Computed values

Q: What does PBEsol give for Hf7TiN4 [Imm2] (remark: doubtful: the cell and its end members may not have kept one structure)?
A: The alloy formation enthalpy from the P42/mnm parent compounds Ti₂N and Hf₂N is 16.85 meV atom⁻¹.